BaPdPt2 (C2/m) | r2SCAN | cell volume per atom 21.6 Å³ per atom
RaPtSi (P2_13) | r2SCAN | bulk modulus 77 GPa
(001) Mg2OSe surface (Pmmn) | r2SCAN | ionisation energy 5.46 eV
V2O5 (P321) | r2SCAN+D4 | total magnetic moment per atom 0.00 μ_B/atom
GaTaF6 (P1) | r2SCAN | mass per unit volume 4.77 g/cm³ | energy relative to competing phases 29 meV per atom | energy of cohesion 5.06 eV atom⁻¹
RbZr6O12 (R-3) | PBEsol | total magnetic moment per atom 0.00 μ_B/atom
V4N5 (I4/m) | r2SCAN | E_form -1.12 eV atom⁻¹
LiInHfZrS6 (C2/c) | r2SCAN | high-frequency dielectric constant 6.55
(12-32) La3AsS3 surface (R3c) | r2SCAN | E_surf 0.87 J m⁻²
Sr2Ir3O8 (P4_132) | r2SCAN+rVV10 | mass per unit volume 7.88 g/cm³ | energy relative to competing phases 270 meV per atom | energy of cohesion 5.23 eV atom⁻¹ | electronic density of states at the Fermi level N(EF) 0.41 per eV per atom
ZrTa2C (Cmmm) | r2SCAN | bulk modulus 188 GPa
CsPt3In2Ga2 (P4mm) | r2SCAN+rVV10 | E_form -0.41 eV atom⁻¹
Na2BaTe2 (P-3m1) | r2SCAN | shear modulus of elasticity 14 GPa | elastic modulus (E) 36 GPa
Ga2AlS4 (R-3m) | r2SCAN+rVV10 | mass per unit volume 3.43 g/cm³ | energy relative to competing phases 19 meV per atom | energy of cohesion 4.10 eV atom⁻¹
Rb2CoWTe2O12 (C2/m) | r2SCAN+U | computed band gap 1.59 eV
IrGe2 (Cmce) | r2SCAN | shear modulus of elasticity 66 GPa | elastic modulus (E) 174 GPa